pentavanadium octasulfide (C2/m), Zr on the vanadium site (Zr_V) (site 1 of 3), 1 out of 10
functional: r2SCAN+D3(BJ)
remark: doubtful: it includes the strain energy of another functional's geometry
substitution energy: -1.90 eV

Al2SiS (I-42d), Zn on the Al site (Zn_Al), 1 out of 32
functional: DFT-HSE06
remark: doubtful
calculated widest gap near the Fermi level: 0.753 eV

FeCo3Pd3 (Imm2), (1 0 0) face, 6.6 Å thick
functional: DFT-r2SCAN
work function: 4.29 eV

YZnSn (P63/mmc), Pb substituting for Sn, 1 in 12
functional: DFT-HSE06
density of states within about 0.4 eV of the Fermi level: 0.150 states/eV per atom

TiPt8 (I4/mmm), (1 0 0) face, 16.6 Å thick
functional: DFT-PBEsol
work function: 5.31 eV

MoW2Pt6Cu3 (Cmmm)
functional: DFT-HSE06
calculated band gap: 0.00 eV

ordered FeGa0.2Al0.8 (P4/mmm), (1 1 0) face, 6.0 Å thick
functional: DFT-PBEsol
surface energy: 2.23 J/m2

Li4IrO4 (I4/m)
functional: MACE-MPA-0 (machine-learned potential)
remark: not the ground state; doubtful: it relaxed to a cell whose proportions differ from the given one's by over 8%
elastic constant C44: 36.45 GPa
Poisson's ratio (Hill average): 0.331
longitudinal speed of sound in a polycrystal: 4.017 km/s
transverse speed of sound in a polycrystal: 2.021 km/s
elastic Debye temperature: 306.0 K

TlAuI6 (C2/m), (010) surface, 11.2 Å film
functional: optB88-vdW
remark: doubtful: it includes the strain energy of another functional's geometry
surface energy: 0.19 J/m2

cinnabar-type cadmium telluride, Pb on the Cd site (Pb_Cd), 1 out of 12
functional: MS-B86bl
remark: doubtful: it includes the strain energy of another functional's geometry
substitution energy: 0.46 eV

scandium monoselenide (P6_3/mmc), I on the Se site (I_Se) (site 1 of 2), 1 out of 16
functional: DFT-PBEsol
substitution energy: 2.48 eV

WAlO4 (C2/m), B substituting for O (site 2 of 3), 1 in 24
functional: r2SCAN+rVV10
net spin moment of the cell: 1 μB
largest spin moment on one atom: 0.294 μB